Calculated properties

We ran r2SCAN on cubic VNi2Zn (space group Fm-3m, cubic) and found that its net spin moment is 0.30 Bohr magnetons per atom. When tetragonal VAl8 (space group I4/mmm, tetragonal) is calculated with r2SCAN, the net spin moment is 0.00 Bohr magnetons per atom.